First-principles data

formula, system, functional, remark, "Gibbs energy of the intermediate relative to the separated reactants (with the bond whole and no new group other than water on the metal after the oxidant has split, 25 °C) [kJ/mol]", Gibbs free energy of TS2 (In–As bond cleavage) relative to the separated reactants at 25 °C [kJ mol⁻¹]
oxidation of the In–As bond in the InAs cluster model In(OH)2(H2O)-AsH2 by H2O2 in aqueous solution, "3 further explicit waters, etchant at 1 mol/L, multistep oxidation", ωB97M-V/C-PCM//B3LYP-D4, this method missed its lab check; includes the metal's uptake of water; the metal may hold too few waters, -256.8, -264.7